Computed values

| Formula | System | Functional | Remark | Result |
|---|---|---|---|---|
| bilayer of GaSe-type Ga2SSe (S-Ga-Ga-Se from the bottom) on HfS2 in AbC BaaB stacking | stacking listed bottom to top, anions in uppercase, layers strained to a common in-plane lattice constant | LDA | not checked against measurements | energy relative to AbC AccA stacking 16.37 meV per unit cell; vdW gap d<sub>vdW</sub> (atomic plane to atomic plane) 2.985 Å; ΔV (top vacuum − bottom vacuum) 168.7 mV; rigid-layer shear mode frequency 11.9 cm-1; interlayer breathing mode frequency in the rigid-layer approximation 28.2 cm-1 |
| (2×1)-reconstructed Si(100) surface with each dimer atom capped by a single F | etch step F2(g) → F (on a further Si) + F (on the site's neighbour Si and the site's own Si), with the surface's Si-Si (the named bond) parted (the first reaction of F2 near the Si-Si back bond of (*Si)2(*SiF)SiF; biaxially strained by -2%), A<sub>cell</sub> = 1.14 nm² | r2SCAN+rVV10 | so low a frequency is only rough | lower bound on the imaginary frequency of the transition state 64 cm-1 |
| amorphous In-Zn oxide (In:Zn = 1:3) | O atom (bonded to 1 In and 2 Zn; to 1 In and 3 Zn without the defect; 3.51 Å from the defect) at an O vacancy (charge 0; the missing O was bonded to 4 Zn; nearest metals Zn at 1.2 Å, Zn at 1.5 Å, Zn at 2.6 Å, Zn at 3.0 Å and Zn at 3.0 Å) | LAK on r2SCAN geometries | such values missed their lab check; a learned potential made the glass; it may ionize in a larger cell; includes a lasting rearrangement of the glass; the sign means little, as η is near 1 | electric quadrupole coupling constant C_Q of the O-17 nucleus 3.49 MHz |
| NiSi(010) (clean surface, Pnma indexing, b = shortest axis) | surface Ni atom (bonded to 5 Si, and to C and Ni of the adsorbate; 0.3 Å above the adsorbate-free surface's top heavy atom) beside intact adsorbed Ni(CO)4, 0.89 nm⁻² coverage | r2SCAN ΔSCF on r2SCAN+rVV10 geometries | its lab check passed, but had no case like this; the thin slab distorts; the surface is metastable, as it has a lower form; partly dissociated, with a bond stretched by over 18%; its calibration, in a metal, may not carry over; at best metastable, as a reacted form is lower | BE(Ni 2p3/2) relative to the Fermi edge with single-line experimental calibration 853.39 eV |